{"compound": "indium gallium selenide InGaSe₂", "space_group": "Cm, monoclinic", "method": "PBE+D3(BJ)", "lattice constant a [Å]": 6.751, "lattice constant b [Å]": 11.69, "lattice constant c [Å]": 8.432, "density [g/cm³]": 5.319, "mean distance to the nearest neighbour [Å]": 2.515, "β of the conventional cell [°]": 105.5}